Simulation summary

Compound  Case  Functional  Remark  net growth per cycle (GPC) of Ru at 300 °C [atoms/nm²]  net growth per cycle (GPC) of Ru at 400 °C [atoms/nm²]
thermal Ru ALD on a Ru(0001) substrate (precursor: Ru(ethylbenzene)(1,3-butadiene), first co-reactant: NH₃, second co-reactant: H₂)  doses: 10 Pa for 2 s then 100 Pa for 10 s then 100 Pa for 10 s, with 5 s purges, PhEt: ethylbenzene  a mean-field microkinetic model on rev-vdW-DF2 (worse than guessing on published processes)  this model missed its lab check; the precursor already loosens a ligand as it lands; the model has no sink for the precursor's carbon, so any that stays limits growth; self-limited growth, with solid C favoured  0.17  1.1